Simulation summary

We ran r2SCAN with HSE06 band edges on a Mg dopant on an Al site in Sr6YAlB6O18 in R-3, no. 148 (at the allowed chemical potentials that minimize its formation energy) (remark: further charges may be stable) and found that its formation energy with Fermi level in mid gap is -1.16 eV. When a native Te interstitial in ordered Hg0.5Cd0.5Te in P3m1, no. 156 is calculated with r2SCAN+rVV10 with HSE06 band edges, the zero phonon line (hole capture at charge 0) is 0.33 eV, the relaxation energy (hole capture at charge 0) is 0.26 eV, the mean phonon energy (hole capture at charge 0) is 8 meV, the lower bound on the Huang Rhys factor (hole capture at charge 0) is 30.4 and the classical barrier to nonradiative capture (hole capture at charge 0) is 0.01 eV. When a (110)-oriented SrTeO3·H2O surface in P2_1/c, no. 14 (Te-terminated, with H beneath) is calculated with r2SCAN+rVV10, the filled surface states above valence top is 0.22 eV and the tensile surface stress averaged over directions is 0.2 N/m. When the (110) surface of MgCd3Se4 in P-43m (ending in MgCdSe2 over Cd2Se2, from the bulk band edges) is calculated with r2SCAN+rVV10, the ionization energy is 6.13 eV. When a (101)-oriented MnBi2Cs2S5 surface in Pnma, no. 62 (S-terminated, with Mn beneath) is calculated with r2SCAN+rVV10, the filled surface states above valence top is 0.26 eV and the tensile surface stress averaged over directions is 0.3 N/m. When CaPdF4 in I4/mcm is calculated with r2SCAN, the volume is 13.4 Å³/atom. When an O-on-S antisite in Dy2OS2 in P2_1/c, no. 14 (atomic position 4e: 0.18, 0.63, 0.58) is calculated with r2SCAN with HSE06 band edges, the emission width at 300 K (electron capture at charge +1) is 0.46 eV. When a F dopant on an O site in Ruddlesden–Popper Zr2Ba3O7 (atomic position 4e: 0, 0, 0.31) is calculated with HSE06, the transition level above valence band (+1/0) is 4.68 eV and the transition level below conduction band (+1/0) is 0.00 eV. When Al on Si's site next to Si on Hf's site in HfSiO4 in I41/amd is calculated with PBE0 (remark: Al_Si–Si_Hf can rearrange into a lower defect), the binding energy (positive if they attract) (Al_Si(0) + Si_Hf(0) → Al_Si–Si_Hf(0)) is 1.03 eV, the binding energy (positive if they attract) (Al_Si(-1) + Si_Hf(0) → Al_Si–Si_Hf(-1)) is 0.69 eV, the binding energy (positive if they attract) (Al_Si(-1) + Si_Hf(-1) → Al_Si–Si_Hf(-2)) is 0.28 eV and the binding energy (positive if they attract) (Al_Si(-1) + Si_Hf(-2) → Al_Si–Si_Hf(-3)) is -0.27 eV. When a complex of a C dopant on an O site and a S dopant on an O site in α-quartz SiO2 is calculated with HSE06 (remark: C_O–S_O(+3) may not be converged; the host may rearrange around C_O–S_O(+2)), the transition level above valence band (+3/+2) is 0.16 eV and the transition level below conduction band (+3/+2) is 7.63 eV. When a (100)-oriented IrRhLaGe2 surface in P4/nmm, no. 129 (IrRhLaGe2-terminated, with IrRhLaGe2 beneath) is calculated with r2SCAN, the tensile surface stress averaged over directions is 1.8 N/m. When the (001) surface of YCoGa in Pnma (ending in Y over Ga) is calculated with r2SCAN, the tensile surface stress averaged over directions is 1.5 N/m. We ran r2SCAN+U on a (110)-oriented FeInAs2O8 surface in I-4m2, no. 119 (terminated by 2 O, with FeAs beneath and, on the other side, terminated by 2 O, with InAs beneath) and found that its mean surface energy is 0.81 J/m², its filled surface states above valence top is 0.50 eV and its mean tensile surface stress averaged over directions is 2.8 N/m. When anticotunnite Li2O is calculated with r2SCAN, the energy above hull is 89 meV/atom, the cohesive energy is 3.89 eV/atom and the density is 2.19 g/cm³. In the lab, Li2O (cubic, Fm-3m) shows a cohesive energy of 4.04 eV per atom (atomization enthalpy at 298 K, thermochemical cycle) and a density of 2.02 g/cm³ (298 K). We ran r2SCAN on a dilute Al solute in Pd2SrSb2 in P4/nmm, no. 129 (remark: it replaces Sb) and found that its heat of solution at saturation is 0.55 eV and its change of volume is -10.4 Å³ per solute atom. We ran r2SCAN+U on a (10-1)-oriented MnNaF4 surface in P2_1/c, no. 14 (F-terminated, with F and NaMn beneath) and found that its moment within spheres of topmost atoms (Mn) is 3.21 μB.